Computed values

C2H8Cl3CuN (C2/c)
functional: r2SCAN+rVV10
density of states effective mass for electrons: 18 m₀
effective conduction band density of states (300 K): 1.9e+21 per cm³
energy of the next same-spin conduction band above the lowest conduction band: 0.00 eV
effective mass of holes: 31 m₀
DOS effective mass m*_DOS (holes): 12 m₀
Nv at room temperature: 1.1e+21 per cm³

AgHoBaSe2S (Cmcm)
functional: r2SCAN+rVV10
density of states effective mass for electrons: 0.63 m₀
effective conduction band density of states (300 K): 1.3e+19 per cm³
energy difference between the first and second conduction bands: 0.38 eV
effective mass of holes: 0.65 m₀
DOS effective mass m*_DOS (holes): 0.69 m₀
Nv at room temperature: 1.4e+19 per cm³

IrNiTlCl6 (P312)
functional: r2SCAN+U+rVV10
density of states effective mass for electrons: 12 m₀
effective conduction band density of states (300 K): 1e+21 per cm³
energy of the next same-spin conduction band above the lowest conduction band: 0.01 eV
effective mass of holes: 3.6 m₀
DOS effective mass m*_DOS (holes): 9.7 m₀
Nv at room temperature: 7.6e+20 per cm³

Hg3AsI3 (Pm)
functional: r2SCAN+rVV10
density of states effective mass for electrons: 0.11 m₀
effective conduction band density of states (300 K): 9.3e+17 per cm³
energy difference between the first and second conduction bands: 1.14 eV
effective mass of holes: 0.38 m₀
DOS effective mass m*_DOS (holes): 0.94 m₀
Nv at room temperature: 2.3e+19 per cm³

AlLi2NaH6 (R3)
functional: r²SCAN
density of states effective mass for electrons: 0.57 m₀
effective conduction band density of states (300 K): 1.1e+19 per cm³
energy difference between the first and second conduction bands: 1.33 eV
effective mass of holes: 2.7 m₀
DOS effective mass m*_DOS (holes): 11 m₀
Nv at room temperature: 9.4e+20 per cm³

RbNiPO4 (R-3)
functional: r2SCAN+U
density of states effective mass for electrons: 17 m₀
effective conduction band density of states (300 K): 1.8e+21 per cm³
energy of the next same-spin conduction band above the lowest conduction band: 0.00 eV
effective mass of holes: 7.6 m₀
DOS effective mass m*_DOS (holes): 11 m₀
Nv at room temperature: 9.4e+20 per cm³

PuMgCaO6 (P-31c)
functional: r²SCAN
density of states effective mass for electrons: 25 m₀
effective conduction band density of states (300 K): 3.2e+21 per cm³
energy difference between the first and second conduction bands: 0.00 eV
effective mass of holes: 4.6 m₀
DOS effective mass m*_DOS (holes): 4.5 m₀
Nv at room temperature: 2.4e+20 per cm³

Nb2Mn2O7 (C2/m)
functional: r2SCAN+U
density of states effective mass for electrons: 3.0 m₀
effective conduction band density of states (300 K): 1.3e+20 per cm³
energy of the next same-spin conduction band above the lowest conduction band: 0.11 eV
effective mass of holes: 6.2 m₀
DOS effective mass m*_DOS (holes): 10 m₀
Nv at room temperature: 8.5e+20 per cm³

BiAsS3 (Pnma)
functional: r2SCAN+rVV10
density of states effective mass for electrons: 0.73 m₀
effective conduction band density of states (300 K): 1.6e+19 per cm³
energy difference between the first and second conduction bands: 0.00 eV
effective mass of holes: 1.0 m₀
DOS effective mass m*_DOS (holes): 2.0 m₀
Nv at room temperature: 7e+19 per cm³

Ba8As5I (I-4)
functional: r2SCAN+rVV10
density of states effective mass for electrons: 0.74 m₀
effective conduction band density of states (300 K): 1.6e+19 per cm³
energy difference between the first and second conduction bands: 0.01 eV
effective mass of holes: 0.92 m₀
DOS effective mass m*_DOS (holes): 1.0 m₀
Nv at room temperature: 2.5e+19 per cm³

RuSiON5H12F7 (Pc)
functional: r2SCAN+rVV10
density of states effective mass for electrons: 20 m₀
effective conduction band density of states (300 K): 2.3e+21 per cm³
energy difference between the first and second conduction bands: 0.00 eV
DOS effective mass m*_DOS (holes): 31 m₀
Nv at room temperature: 4.4e+21 per cm³
energy separation ΔE to the next valence band: 0.00 eV

OsCl2F2 (Cmmm)
functional: r2SCAN+rVV10
density of states effective mass for electrons: 4.7 m₀
effective conduction band density of states (300 K): 2.6e+20 per cm³
energy of the next same-spin conduction band above the lowest conduction band: 0.12 eV
effective mass of holes: 1.4 m₀
DOS effective mass m*_DOS (holes): 5.9 m₀
Nv at room temperature: 3.6e+20 per cm³

C6H6AgNO2 (P2_1/c)
functional: r2SCAN+rVV10
density of states effective mass for electrons: 6.8 m₀
effective conduction band density of states (300 K): 4.5e+20 per cm³
energy difference between the first and second conduction bands: 0.00 eV
effective mass of holes: 4.3 m₀
DOS effective mass m*_DOS (holes): 5.6 m₀
Nv at room temperature: 3.4e+20 per cm³

K6O(PO4)Cl (F-43m)
functional: r²SCAN
density of states effective mass for electrons: 0.53 m₀
effective conduction band density of states (300 K): 9.7e+18 per cm³
energy difference between the first and second conduction bands: 1.84 eV
energy separation ΔE to the next valence band: 0.00 eV

Na3HS2O8 (P2_1/c)
functional: r²SCAN
density of states effective mass for electrons: 0.57 m₀
effective conduction band density of states (300 K): 1.1e+19 per cm³
energy difference between the first and second conduction bands: 1.34 eV
effective mass of holes: 23 m₀
DOS effective mass m*_DOS (holes): 15 m₀
Nv at room temperature: 1.5e+21 per cm³

VS2O8 (P1)
functional: r2SCAN+U
density of states effective mass for electrons: 8.0 m₀
effective conduction band density of states (300 K): 5.7e+20 per cm³
energy of the next same-spin conduction band above the lowest conduction band: 0.02 eV
spin splitting between the conduction band edges: 0.93 eV
effective mass of holes: 16 m₀
DOS effective mass m*_DOS (holes): 8.0 m₀

Cs5H3I2 (C2/m)
functional: r2SCAN+rVV10
density of states effective mass for electrons: 1.6 m₀
effective conduction band density of states (300 K): 5.1e+19 per cm³
energy difference between the first and second conduction bands: 0.11 eV
effective mass of holes: 5.8 m₀
DOS effective mass m*_DOS (holes): 6.2 m₀
Nv at room temperature: 3.9e+20 per cm³

LiPaCSe (R-3m)
functional: r²SCAN
density of states effective mass for electrons: 1.2 m₀
effective conduction band density of states (300 K): 3.5e+19 per cm³
energy difference between the first and second conduction bands: 0.63 eV
effective mass of holes: 1.2 m₀
DOS effective mass m*_DOS (holes): 3.5 m₀
Nv at room temperature: 1.7e+20 per cm³

Li6NI2F (Pmmn)
functional: r²SCAN
density of states effective mass for electrons: 0.39 m₀
effective conduction band density of states (300 K): 6.1e+18 per cm³
energy difference between the first and second conduction bands: 0.75 eV
effective mass of holes: 4.3 m₀
DOS effective mass m*_DOS (holes): 8.0 m₀
Nv at room temperature: 5.7e+20 per cm³

MnCs3Br5 (I4/mcm)
functional: r2SCAN+U+rVV10
density of states effective mass for electrons: 1.5 m₀
effective conduction band density of states (300 K): 4.6e+19 per cm³
energy of the next same-spin conduction band above the lowest conduction band: 0.03 eV
spin splitting between the conduction band edges: 0.04 eV
effective mass of holes: 4.8 m₀
DOS effective mass m*_DOS (holes): 4.6 m₀

Pb2Fr2Ge2O7 (P-3m1)
functional: r²SCAN
density of states effective mass for electrons: 1.2 m₀
effective conduction band density of states (300 K): 3.5e+19 per cm³
energy difference between the first and second conduction bands: 1.34 eV
effective mass of holes: 5.3 m₀
DOS effective mass m*_DOS (holes): 16 m₀
Nv at room temperature: 1.7e+21 per cm³

Cs2Ge4O7 (P-3m1)
functional: r²SCAN
density of states effective mass for electrons: 1.4 m₀
effective conduction band density of states (300 K): 4e+19 per cm³
energy difference between the first and second conduction bands: 0.37 eV
effective mass of holes: 5.7 m₀
DOS effective mass m*_DOS (holes): 17 m₀
Nv at room temperature: 1.8e+21 per cm³

BiAcK2S4 (P2/m)
functional: r2SCAN+rVV10
density of states effective mass for electrons: 0.98 m₀
effective conduction band density of states (300 K): 2.4e+19 per cm³
energy difference between the first and second conduction bands: 0.95 eV
effective mass of holes: 1.5 m₀
DOS effective mass m*_DOS (holes): 3.7 m₀
Nv at room temperature: 1.8e+20 per cm³

Li2Mn3O7 (P-1)
functional: r2SCAN+U
density of states effective mass for electrons: 2.7 m₀
effective conduction band density of states (300 K): 1.1e+20 per cm³
energy of the next same-spin conduction band above the lowest conduction band: 0.06 eV
spin splitting between the conduction band edges: 0.45 eV
effective mass of holes: 11 m₀
DOS effective mass m*_DOS (holes): 6.2 m₀